Computed values

As2In7P5 (R3m, rhombohedral) | DFT-PBE | cell volume per atom: 27 Å³ per atom
InNaO (P4/mmm, tetragonal), +1.5% isotropic strain within the (110) plane | DFT-PBEsol | unit-cell edge length a: 3.357 Å | c-axis length: 4.512 Å | mass per unit volume: 5.024 g/cm³ | average nearest-neighbor distance ⟨dNN⟩: 2.286 Å | shortest center-to-vertex distance in the Na coordination polyhedron: 2.345 Å | longest center-to-vertex distance in the Na coordination polyhedron: 2.402 Å
Cr3Er2Sn5 (C2/c, monoclinic) | DFT-PBE | unit-cell edge length a: 15.19 Å | cell length b: 10.45 Å | c-axis length: 6.103 Å | lattice parameter β (conventional cell): 113.5 degrees
Mo2SeTe3 (Imm2, orthorhombic) | optB86b-vdW | hole conductivity effective mass (directional harmonic mean): 1.421 mₑ
AgAlCuPt (Pmmm, orthorhombic), under an applied pressure of 9 GPa | DFT-PBE | mean density of states in a window of roughly ±0.2 eV centred on EF: 0.361 states/eV per atom
Al2Li (Fm-3m, cubic) | PET-OMAD-S (machine-learned potential) | cell volume per atom: 17 Å³ per atom
MgZnNBr (R3m), at 1.5 GPa | HSE06@PBE | theoretical Eg (direct): 2.611 eV
Cd4Si3GeN8 (P1) | SevenNet-0+D3(BJ) (machine-learned potential) | ΔEf: -0.5 eV per atom
β-NV2, under uniaxial strain of +1% in the [11-20] direction, other dimensions fixed | GFN1-xTB (tight binding) | ΔE vs. the undeformed cell: 1.154 meV atom⁻¹ | axial stress under uniaxial loading (tensile positive): 2.226 GPa
Gd2O2Y (I4/mmm, tetragonal) | DFT-PBEsol | magnetic moment: 2.9 μ_B/atom
Sn2GeSiO8 (I-4), +1.5% biaxial strain in the (100) plane | rigid-ion Morse (force field) | ΔE vs. the undeformed cell: 1.504 meV atom⁻¹ | mean biaxial stress (tension positive): 2.319 GPa
HfO4Zr (C2/m, monoclinic) | DFT-HSE06 | theoretical Eg (direct): 5.973 eV